First-principles data

RuRhInSb4 in Pc by r²SCAN+rVV10 → E_f -0.33 eV/atom
Bi2O3 in Pnma, no spin by DFT-r2SCAN → density 8.40 g/cm3, E_coh per atom 3.84 eV/atom [measured: Bi2O3 (P21/c): cohesive energy 3.61 eV per atom (heats of formation); Bi2O3 (bismite, P21/c): density 9 g/cm³]
La₃Pd₃Ge (001) surface in #44 by DFT-r2SCAN → γ_surf 0.70 J/m2
Rb₂NiCr₂Te₄ in #69 by r²SCAN+rVV10 → density 4.99 g/cm3, energy relative to competing phases 118 meV per atom, E_coh per atom 3.26 eV/atom